Simulation summary

compound  space group  theory  remark  calculated E_gap [eV]
Cl8Co2K3  No. 2  HSE06  -  0.13
HoFe2Si2  I4/mmm  r²SCAN  4f levels left out  0.00